Simulation summary

Calculations on calcium on the magnesium site ($\mathrm{Ca_{Mg}}$) in SrMg$_2$H$_6$ in P$\bar{3}$1m (substituted fraction x = 1/6) with r²SCAN yield a substitutional energy of -0.29 eV.
With MS1, we obtain for Ga substituting for Pb in LiPbBr3 in P21/m (1 in 6) a net μ$_{spin}$ per cell of 0.998 μ_B and a maximum site-projected spin moment of 0.383 μ_B.
With TM, we obtain for the (100) face of platinum monoboride in I4/mmm (film 3.8 angstroms in thickness) a workfunction of 5.05 eV.
With HSE06, we obtain for KCuH$_2$ in I$\bar{4}$2d an atomic volume of 13.8 Å3/atom.
With GGA-PBEsol, we obtain for the (11$\bar{2}$0) face of ScAuGa in P6$_3$/mmc (film 8.8 angstroms in thickness) a workfunction of 4.46 eV.
Calculations on Pb substituting for Zr in ZrTe in P-6m2 (1 in 18) with r²SCAN yield a unit cell dimension a of 3.831 Å, a lattice parameter c of 3.901 Å, a ⟨d$_{NN}$⟩ (dopant site, 6-fold coordination) of 3.078 Å and a relative variation of the volume per atom of 2.210 %.
Calculations on YLuTa$_2$O$_8$ in I$\bar{4}$ with HSE06 yield a formation energy from the elements of -3.40 eV atom⁻¹.
With evGW@r²SCAN, we obtain for Ga$_8$Te$_5$S$_3$ in Pm a computed bandgap energy of 1.55 eV.